Pb6GeSi5 in P3m1; DFT-LDA (remark: doubtful: it includes the strain energy of another functional's geometry); formation enthalpy: 0.39 eV/atom
ZnCe3N in P4/mmm; SCAN+rVV10; formation enthalpy: -0.75 eV/atom
InAl5N5Sb in Cm; MACE-MPA-0 (machine-learned potential); formation enthalpy: -0.76 eV/atom
FeMnNbZr in F-43m; r2SCAN meta-GGA; formation enthalpy: 0.06 eV/atom
SnCr7 in Pm-3; DFT (PBEsol); formation enthalpy: 0.21 eV/atom
InPd5Sc4 in P4/mmm; r2SCAN-L (remark: doubtful: it includes the strain energy of another functional's geometry); formation enthalpy: -0.79 eV/atom
Hf2PbBaO6 in Fm-3m; HSE06 hybrid DFT; formation enthalpy: -2.99 eV/atom
ordered Mg0.25Hg0.75Te in P-43m; DFT-LDA; formation enthalpy: -0.30 eV/atom
Sr4MgSe5 in I4/mmm; TPSS (remark: doubtful: it includes the strain energy of another functional's geometry); formation enthalpy: -1.96 eV/atom
In5AgLa in P4/mmm; SevenNet-0 (machine-learned potential); formation enthalpy: -0.31 eV/atom
ordered Sn0.4Si0.2Ge0.4 in Cm; DFT (PBEsol); formation enthalpy: 0.08 eV/atom
Sc3PO2 in C2/c; MACE-MPA-0 (machine-learned potential); formation enthalpy: -2.48 eV/atom